Calculated properties

According to DFT-r2SCAN, Hf2Co2Ir (space group P4/mbm) has a Néel temperature of 205 K. At the DFT-r2SCAN level, Ce4FeO10 (space group P2/c) shows a Néel temperature of 246 K and a magnetic ordering temperature in the mean-field approximation of 526 K.